Calculated properties

Task: estimate the the study of adsorption in HSE06 (starting from r²SCAN's structures) result for ordered Mg0.25Zn0.75Se(102) surface in I-42m.
Answer: adsorption energy of H by HSE06 1.93 eV

Task: estimate the RPBE result for the (061) facet of Mn3Al2B2 (manganese aluminum boride) in Cmmm.
Answer: adsorption energy of H by RPBE -0.42 eV, adsorption energy of S by RPBE -1.85 eV and adsorption energy of H less that of S by RPBE 1.43 eV

Task: estimate the r²SCAN+rVV10 result for C4S6 in P21/c.
Answer: density 2.10 g/cm³, energy above competing phases 315 meV/atom and cohesive energy 4.61 eV/atom

Q: What does r²SCAN+rVV10 give for the Sr-Cu-Ga compound SrCu2Ga3 in P6/mmm?
A: The mean surface energy of the equilibrium shape is 1.166 J/m², the share of the equilibrium shape on its main form of face is 38 %, the flatness of the equilibrium shape is 1, the elongation of the equilibrium shape is 1.32, the sphericity of the equilibrium shape is 0.95 and the formation energy of a 5 nm particle is -0.178 eV per atom.

Task: estimate the DFT-HSE06 result for Bi4O4Se3 in Amm2.
Answer: calculated band gap 1.27 eV

Q: What does HSE06 with spin-orbit coupling where it matters, at 300 K give for Ag3PS4 in Pmn21?
A: The density-of-states mass of the holes in HSE06 is 1.02 mₑ.

Task: estimate the DFT-r2SCAN result for the (310) facet of Ta-Ni-Al compound Ta4NiAl in P4/mcc (ISPIN = 1).
Answer: surface energy 2.94 J/m²

Q: What does DFT-r2SCAN give for the (112) facet of MgGa2SnN4 (magnesium gallium tin nitride) in I-4 (remark: may be polar)?
A: The surface energy is 2.45 J/m².